second transition state in the aqueous cleavage of the Si-O bond of Si(OH)F2-OH by H2F3⁻, 3 further explicit waters, etchant at 1 mol/L, associative path; at this point: H transfer / B3LYP-D4/C-PCM / Si-O distance (bond to the leaving group): 1.697 Å / magnitude of the imaginary frequency: 497 cm-1
β-Si3N4(0001) with NH2 at 6.0 × 10¹⁴ cm⁻² and NH at 6.0 × 10¹⁴ cm⁻², reaction N-ZrCl(NH2)2* + NH3 → N-Zr(NH2)3* + HCl (co-reactant's ligand exchange; following N-H* + ZrCl4 → N-ZrCl3* + HCl and then N-ZrCl3* + NH3 → N-ZrCl2(NH2)* + HCl and then N-ZrCl2(NH2)* + NH3 → N-ZrCl(NH2)2* + HCl; the grafted Zr is bonded to one N and three NH2 of the surface), lateral cell size 1.50 nm² / rev-vdW-DF2//r2SCAN+rVV10 (remark: not checked against measurements) / adsorption energy before reaction (negative if bound): -0.46 eV / reaction energy (from the separated reactants to the separated products): 1.63 eV / reaction energy (from the separated reactants to the separated products, at the best site found): 1.56 eV / reaction energy (from the separated reactants to the adsorbed products, before desorption): -0.18 eV / desorption energy of the gaseous product: 1.81 eV
anatase titanium dioxide, Co at the Ti position (Co_Ti), total spin moment of 3 μB in the 0 charge state and 4 μB in the -1 charge state, with a metastable structure in the 0 charge state / DD-r2SCAN (remark: the same atoms are lower as another defect; a lower electronic state was found; the host also self-traps holes; such values missed their lab check) / vertical emission energy if radiative (hole capture at charge -1): 0.09 eV / vertical photoionization energy (hole release from charge 0): 2.14 eV
amorphous In-Ga-O with In:Ga = 2:1, Ga atom (neighbours O at 1.81, 1.84 and 1.90 Å; H at 1.66 Å; nearest metal In at 3.06 Å; 1.66 Å from the defect) at an O vacancy holding two H (charge +2; as one H on metal and a hydroxyl; the missing O was bonded to 2 In and 2 Ga; nearest metals Ga at 1.9 Å, In at 2.2 Å, In at 2.3 Å, Ga at 3.3 Å and Ga at 3.5 Å) / r2SCAN (remark: not checked against measurements; a learned potential made the glass; without the cell's charged background, about 0.2 eV higher per unit of positive charge; with the core hole its sign may differ) / initial-state Ga 1s binding-energy shift (relative to its element's mean in the defect-free film): 0.42 eV / initial-state Ga 1s binding-energy shift (relative to the same atom without the defect): 0.47 eV
argutite (germanium dioxide), Ar at an interstitial site (Ar_i) / r2SCAN / distance from the Ar atom to its nearest neighbour, O (charge 0): 2.23 Å
SnF4 surface with (001) orientation, reaction Sn* + 4 F* + 4 NH3(g) → Sn vacancy + Sn(NH2)4(g) + 4 HF(g) at a top Sn atom (originally bonded to 6 F), A = 1.65 nm² per surface cell / RPBE//r2SCAN+rVV10 (remark: r2SCAN+rVV10 missed its lab check on which materials etch) / overall reaction energy per atom removed: 3.76 eV
rutile TiO2 with 1 Ti replaced by Nd and 1 by Ta in a supercell of 16 formula units, stress-free monoclinic cell (Cm), most stable ordering examined, axes of the rutile prototype with a ≤ b, constant-strain values for one domain at 0 K / r2SCAN+rVV10 with PBEsol's Born charges and ε∞ (remark: this method missed its lab check; the rutile cell is partly reconstructed; the rutile cell can't hold a distortion that may lower it; the cell is polar, so this may be a frozen ferroelectric's response; undoped rutile TiO2 comes out much too soft) / lowest principal static permittivity: 139 / middle principal static permittivity: 212 / highest principal static permittivity: 277
orthorhombic titanium disilicide (Cmcm), Ag impurity, Δμ_i ≤ 0 and vacancy E_f ≥ 0 as the only bounds on the rich limits, no limits from other compounds / PBEsol on r2SCAN geometries (remark: not checked against measurements) / equilibrium activation energy of diffusion as an interstitial, from its most stable site (Ti-rich): 6.34 eV / equilibrium activation energy of diffusion as an interstitial, from its most stable site (Si-rich): 5.33 eV
amorphous In-Zn-O with In:Zn = 2:1, H atom (of a hydroxyl; nearest O at 0.978 and 1.97 Å; its O has Zn at 2.13 Å (which has 5 O), In at 2.17 Å (6 O), In at 2.27 Å (6 O)) at interstitial H (charge +1; as a hydroxyl; nearest metals Zn at 2.4 Å, In at 2.5 Å, Zn at 2.5 Å, In at 2.9 Å and Zn at 3.1 Å) / r2SCAN (remark: such values missed their lab check, which had only other elements; a learned potential made the glass) / quadrupole coupling C_Q of ²H: 0.259 MHz / field-gradient asymmetry η: 0.04
N(CH3)4⁺-assisted Ge–Si cleavage by aqueous OH⁻ in the Ge(OH)3-SiH3 model of SiGe, 3 more waters included explicitly, 1 mol dm⁻³ etchant with its components already associated, proceeds associatively / ωB97M-V/SMD//B3LYP-D4 (remark: this method missed its lab check) / electronic energy of the product complex relative to the separated reactants: -84.3 kJ/mol
monoclinic Al3N4Y (Cm), P at the Al position (P_Al), ordered alloy, Wyckoff position 2a, coordinated by 4 N at an average distance of 1.96 Å / r2SCAN (remark: a lower state may be missing) / unpaired electrons (charge -3): 1
5-layer stack of H-MoTe2 in AbA BcB CaC BcB AbA stacking, stacking order: bottom → top, anions: uppercase / r2SCAN+rVV10 (remark: not checked against measurements) / mean electrostatic potential at layer 2's atoms minus layer 1's (from the bottom): -45.0 mV / electron transfer upward from layer 1 to layer 2: 1.45 ×10¹² cm⁻² / mean electrostatic potential at layer 3's atoms minus layer 2's (from the bottom): -50.2 mV / electron transfer upward from layer 2 to layer 3: 1.57 ×10¹² cm⁻² / mean electrostatic potential at layer 4's atoms minus layer 3's (from the bottom): 50.2 mV / electron transfer upward from layer 3 to layer 4: -1.57 ×10¹² cm⁻²
ruthenium (P6_3/mmc), periodically ordered alloy containing 1 Pd_Ru per 16 Ru lattice sites, Ru15Pd (P-6m2), uncharged cell, stretched in the [0001] direction with all other strains free to relax / r2SCAN (remark: run without spin, though a magnetic state lies lower at the highest stress) / volume change (at 1% tensile strain): 0.5 % / volume change (at 2.5% tensile strain): 1.4 % / volume change (at 5% tensile strain): 3.0 % / volume change (at 7.5% tensile strain): 4.5 % / volume change (at 8.8% tensile strain): 5.3 % / volume change (at 10% tensile strain): 6.0 %
the reaction SiH4* → SiH3* + H* on Si-terminated HfSi(210) (axes b < c < a) / r2SCAN+rVV10//rev-vdW-DF2 (remark: the same calculation in rev-vdW-DF2 missed its lab check) / activation barrier from the adsorbed reactant: 0.22 eV / energy of the transition state relative to the gas-phase reactant: -1.09 eV
N-decorated V_O near the interface between the (100) face of orthorhombic Hf0.5Zr0.5O2 and amorphous Al2O3, 0.0 Å from interface 1 on the amorphous Al2O3 side / HSE06 (remark: one site in one model; shallow levels aren't counted; includes a wider rearrangement of the stack; a more oxidized form may be more stable; its depth differs with its charge) / stable charge with the Fermi level at the VBM of orthorhombic Hf0.5Zr0.5O2: 5 e / stable charge with the Fermi level at the CBM of orthorhombic Hf0.5Zr0.5O2: -1 e
monoclinic arsenic triselenide (C2/m), Bi at the Se position (Bi_Se), 4i lattice site, nearest-neighbour shell of 3 As atoms, mean separation 2.58 Å / r2SCAN+rVV10 with HSE06 band edges (remark: spin-orbit coupling matters here, and is left out; this method missed its lab check) / transition level above valence band (+1/-1): 0.40 eV / transition level below conduction band (+1/-1): 0.66 eV
clean Cu(111), Bi atom (bonded to 3 Cu of the surface) of reacted BiCl3 (split into Bi (on Cu) and 3 × Cl (on Cu)), surface coverage 1.14 nm⁻² / PBEsol ΔSCF on r2SCAN+rVV10 geometries (remark: its lab check passed, but had no case like this; its calibration, in a metal, may not carry over; other products may be lower) / core-level Bi 4f7/2 binding energy (from the Fermi level, calibrated to one measured line): 156.41 eV
CH3-covered Al/Cu-terminated θ-CuAl2(101) surface, lateral cell area: 1.41 nm² / RPBE//rev-vdW-DF2 (remark: not checked against measurements) / mean adsorption energy per adsorbate (negative if bound) (0.7 per nm²): -1.79 eV / mean adsorption energy per adsorbate (negative if bound) (2.8 per nm²): -1.77 eV / mean adsorption energy per adsorbate (negative if bound) (4.3 per nm²): -1.75 eV / mean adsorption energy per adsorbate (negative if bound) (5.7 per nm²): -1.63 eV / mean adsorption energy per adsorbate (negative if bound) (7.1 per nm²): -1.52 eV
monoclinic hafnium oxide (P2_1/c), Ta–H defect pair (Ta_Hf–H_i), total spin moment of 0 μB in the +2 charge state and 1 μB in the +1 charge state, with a metastable structure in the +1 charge state / HSE06 (remark: one charge is never the lowest (negative U); the pair isn't bound at some charges; the host also self-traps holes; such values missed their lab check) / emission width at 0 K (hole capture at charge +1): 0.56 eV
interstitial H near the interface of amorphous Al2O3 on SnO(001), 0.2 Å into the SnO from interface 1, bonded to 1 O at charge +1, bonded to 1 Sn at charge -1 / HISS (remark: one site in one model; shallow levels aren't counted) / stable charge across the gap of SnO: 1 e
Ge(001)-2×1 surface without adsorbates, band of the symmetric Ge-H stretch of GeH3 bonded to Ge (one mode per cell) at the reacting site after the step GeH4(g) → GeH3* + H* (at the two atoms of one dimer (bare Ge and bare Ge)), A_cell = 2.6 nm² / r2SCAN+rVV10 (remark: the product may have lower forms) / mean length of the stretching bonds: 1.530 Å / Cartesian force constant between the bond's two atoms (along the bond): 15.7 eV/Å²
hydroxylated m-ZrO2(-111), 4.5 bridging OH groups per nm², ordered monolayer of the silanetriol C6H8O3Si (O-H* + R-Si(OH)3 → O-Si(OH)2R* + H2O, R = phenyl), grafting density 4.51 molecules/nm², 2 per simulation cell / rev-vdW-DF2 (remark: the silanes aren't cross-linked; includes a rearrangement of the surface) / mean number of bonds to the surface: 2 per molecule / mean bond length from the molecule's Si to the surface's O: 1.64 Å / mean bond length from the molecule's O to the surface's Zr: 2.47 Å
monoclinic gallium oxide (C2/m), prototype: β-Ga2O3, cell: b < c < a, beta = 104°, compression ∥ [001], other σ_ij = 0 / r2SCAN / true compressive stress (at 0.8% compressive strain): 1.88 GPa / true compressive stress (at 2% compressive strain): 4.76 GPa / true compressive stress (at 4% compressive strain): 9.62 GPa / true compressive stress (at 6% compressive strain): 14.6 GPa / true compressive stress (at 8% compressive strain): 20.0 GPa / true compressive stress (at 10% compressive strain): 25.3 GPa
diffusion of the pair of substitutional S and a vacancy on Si sites along the (110) twin boundary in MnP-type NiSi / RPBE (remark: not checked against measurements) / migration barrier (along [001]): 1.74 eV / migration barrier (along [1-10]): 1.74 eV / migration barrier in the easiest direction minus the bulk's: 0.38 eV / migration barrier in the easiest direction minus the bulk's, plus the segregation energy: -0.44 eV